1. amorphous InGaZnO4 with 6.9 OH per nm², band of the bend of OH bonded to Ga and Mo (the higher in wavenumber of 2 such; one mode per cell) at the reacting site after the step O-H* + MoO2Cl2 → O-MoO2Cl* + HCl, 1.2 nm² cell: rev-vdW-DF2 (remark: not checked against measurements; one small patch, and a learned potential made the glass; the product may have lower forms) infrared intensity (per cell, field normal to the surface) 13 km/mol
2. α-cristobalite SiO2(101) surface with 4.9 single silanol groups per nm², band of the Si-O stretch of O bonded to Hf and Si (mixed with the Hf-O stretch of O bonded to Hf and Si; motion of the slab's own bonds; one mode per cell) at the reacting site after the step O-HfCl3* + HCOOH → O-HfCl2(O2CH)* + HCl (earlier: HfCl4 binds at O-H and loses Cl as HCl), 1.6 nm² cell: r²SCAN+rVV10 (remark: not checked against measurements; the product may have lower forms) infrared intensity (per cell, field normal to the surface) 390 km/mol
3. (0001) surface of β-Si3N4 bearing 6.0 NH2 and 6.0 NH per square nanometer, band of the Si-N stretch of NH2 bonded to Si (one mode per cell) at the reacting site after the step N-H* + N-HfCl3* → (N)2HfCl2* + HCl (earlier: HfCl4 binds at N-H and loses Cl as HCl), 1.5 nm² cell: r²SCAN+rVV10 (remark: not checked against measurements; the product may have lower forms) infrared intensity (per cell, field normal to the surface) 71 km/mol
4. bare Ru(0001) surface, band of the Ru-O stretch of O bonded to C and Ru (one mode per cell) at the reacting site after the step CoCp(CO)2 → Co(C5H5)(CO)* + CO*, 1.0 nm² cell: rev-vdW-DF2 (remark: not checked against measurements; the product may have lower forms) infrared intensity (per cell, field normal to the surface) 0.0 km/mol
5. Si(001)-2×1 with all other surface sites capped by H, band of the bend of SiH bonded to Ge and two Si (2 modes per cell) at the reacting site after the step Si2H6(g) → Si2H5* + H* (at the two atoms of one dimer (bare Si and bare Ge)), 2.4 nm² cell: rev-vdW-DF2 (remark: not checked against measurements; the product may have lower forms) infrared intensity (per cell, field normal to the surface) 0.7 km/mol
6. bare GaN(10-10), band of the antisymmetric Ga-N stretch of N bonded to three Ga and Hf (mixed with the skeletal bend at Ga bonded to four N; the 3rd highest in wavenumber of 3 such; 3 modes per cell) at the reacting site after the step Hf(NMe2)4 → Hf(NMe2)3* + NMe2*, 1.0 nm² cell: DFT-PBEsol (remark: not checked against measurements; the product may have lower forms) infrared intensity (per cell, field normal to the surface) 4.2 km/mol
7. bare Mo(110) surface, band of the rock of CH3 bonded to C (mixed with the twist of CH2 bonded to C and Zn; the highest in wavenumber of 5 such; one mode per cell) at the reacting site after the step ZnEt2 → ZnEt* + Et*, 1.1 nm² cell: r²SCAN+rVV10 (remark: not checked against measurements; the product may have lower forms) infrared intensity (per cell, field normal to the surface) 0.0 km/mol
8. dimerized Ge(100) slab (2×1 reconstruction, one terminal H per dimer atom), band of the N-C stretch of CH2 bonded to C and N (mixed with the rock of CH3 bonded to N; the higher in wavenumber of 2 such; one mode per cell) at the reacting site after the step Ge-H* + Hf(NEtMe)4 → Ge-Hf(NEtMe)3* + HNEtMe, 1.3 nm² cell: r²SCAN+rVV10 (remark: not checked against measurements; the product may have lower forms) infrared intensity (per cell, field normal to the surface) 15 km/mol
9. (-111) facet of monoclinic HfO2 hydroxylated to 2.3 terminal and 2.3 bridging OH sites per nm², band of the skeletal bend at C bonded to two C and N (mixed with the skeletal bend at CH bonded to two C; skeletal bend at Hf bonded to N and six O; the 3rd highest in wavenumber of 3 such; one mode per cell) at the reacting site after the step OH* + aniline → NHPh* + H2O, 1.3 nm² cell: DFT-PBEsol (remark: not checked against measurements; the product may have lower forms) infrared intensity (per cell, field normal to the surface) 14 km/mol